Calculated properties

With WC, we obtain for Cd2 Pb1 S1 Se2 (space group P3̄m1, no. 164) a bulk modulus of 70 GPa. With PET-OMat-S (machine-learned potential), we obtain for BST50 (BaSrTi₂O₆) (space group Cm, no. 8) (ε_biax = +4.5% in the (001) plane) a volume of 13.5 Å³ per atom. With DFT-PBE, we obtain for Mg1 Sn3 (space group Cmmm, no. 65) (remark: doubtful: the k-mesh, or the interpolation on it, may be too coarse) a density of states within about 0.2 eV of the Fermi level of 0.491 states/eV per atom and a mean Fermi velocity of 9.252 10⁵ m/s. With DFT-PBEsol, we obtain for calcium thiogallate (CaGa₂S₄) (space group Cccm, no. 66) (uniaxially strained by -0.75% along [100]) a longest distance from Ca to its first shell of neighbours of 3.006 Å and a mean transverse strain of 0.171 %. With DFT-r2SCAN, we obtain for rocksalt cadmium telluride a density of states within about 0.2 eV of the Fermi level of 0.339 states/eV per atom and a mean Fermi velocity of 5.102 10⁵ m/s. Calculations on Ag1 F4 Fe1 (space group Cmmm, no. 65) (uniaxially strained by -1.5% along [100]) with DFT-PBEsol yield a volume of 14.0 Å³ per atom. Calculations on a sheet of WSeTe (+1% biaxial strain in its plane) with DFT-PBEsol yield a hole mass (harmonic mean over directions) of 0.511 m_e, an energy relative to the unstrained cell of 2.347 meV/atom and a mean in-plane stress, positive in tension of 1.210 N/m. With WC, we obtain for TiVC2 (space group R-3m) (+2% biaxial strain in the (11-20) plane) a density of states within about 0.2 eV of the Fermi level of 0.443 states/eV per atom and a mean Fermi velocity of 3.873 10⁵ m/s. With GFN1-xTB (tight binding), we obtain for Pb4 Se4 Sn1 Te1 (space group R3m, no. 160) a volume of 25.9 Å³ per atom. With DFT-PBEsol, we obtain for Ir1 Mn1 (space group C2/m, no. 12) (ε_biax = -1.5% in the (001) plane) a lattice constant a of 4.544 Å, a lattice constant b of 2.643 Å, a lattice constant c of 4.498 Å, a density of 16.16 g/cm³, a mean distance to the nearest neighbour of 2.598 Å and a shortest distance from Ir to its first shell of neighbours of 2.598 Å. Calculations on Cs1 P2 S6 Tl1 (space group Imm2, no. 44) with DFT-PBE yield a volume of 31.8 Å³ per atom. With mBJ, we obtain for Ga1 O3 Sc1 (space group R3c, no. 161) a calculated smallest direct gap of 6.040 eV. Calculations on Sb3Al3P5As (space group P3m1) with DFT-PBEsol yield a calculated band gap of 0.00 eV. With DFT-PBEsol, we obtain for Cr1 La2 Mn1 S6 (space group Fm3̄m, no. 225) (in the unit cell of La₂TiMnS₆) a net magnetic moment of 0.68 μB per atom. With optB88-vdW, we obtain for Mg2 O3 Zn1 (space group P3m1, no. 156) (-2.4% (0001) biaxial strain, out-of-plane dimension fixed) a calculated band gap of 2.09 eV. Calculations on WMoO6 (space group I4/mmm) (at 5 GPa) with DFT-PBEsol yield a volume of 13.4 Å³ per atom.